According to DD-PBE0 on HSE06 geometries, a Sc substitutional on Hf complexed with a Ga substitutional on Hf (Sc_Hf–Ga_Hf) in ordered Hf0.5Zr0.5O2 (space group Pc) (polar orthorhombic phase, Hf and Zr in alternate (001) planes, charge -1, spin 1/2, about C1 symmetry, nucleus: Ga with 6 O at 1.98 to 2.06 Å, part of the defect, 2.0 Å from the atom with the most spin) (remark: this charge is never the stable one) has a quadrupole coupling eQVzz/h of ⁶⁹Ga of 11.5 MHz and a net spin on the atom (in its Voronoi cell) of -0.009 electrons.
At the PBEsol on HSE06 geometries level, an Al-site vacancy complexed with a Hf substitutional on Al (V_Al–Hf_Al) in alpha-aluminum(III) oxide (space group R-3c) (charge -1, spin 1/2, about C1 symmetry, nucleus: Al with 6 O at 1.83 to 1.96 Å, 1.87 Å from the atom with the most spin) (remark: the isotropic part lacks core polarization) shows an isotropic ²⁷Al hyperfine coupling a of -18.8 MHz and an axial ²⁷Al hyperfine coupling b (A∥ = a + 2b) of 0.88 MHz.
At the PBEsol on HSE06 geometries level, Mg on Hf's site next to Ti on Hf's site in HfO2 (space group Pca21) (charge -1, spin 1/2, about C1 symmetry, nucleus: Hf with 7 O at 2.02 to 2.25 Å, 2.25 Å from the atom with the most spin) (remark: this charge is never the stable one; the electron may be partly the host's own; the isotropic part lacks core polarization) shows an isotropic ¹⁷⁷Hf hyperfine coupling a of -12.1 MHz and an axial ¹⁷⁷Hf hyperfine coupling b (A∥ = a + 2b) of 0.01 MHz.
At the r2SCAN+rVV10//rev-vdW-DF2 level, the reaction Cu(acac)2(g) + 3 O3(g) → Cu(s) + 2 CH3C(O)CHO(g) + 2 CH2CO(g) + 3 O2(g) + H2O(g) (acac: acetylacetonate) (remark: this method missed its lab check, putting depositions too far uphill) shows an electronic reaction energy of -6.15 eV, a reaction free energy with each gas at 1 bar (200 °C) of -9.74 eV, a reaction free energy with each gas at 1 bar (300 °C) of -10.42 eV and a reaction free energy with each gas at 1 bar (400 °C) of -11.10 eV.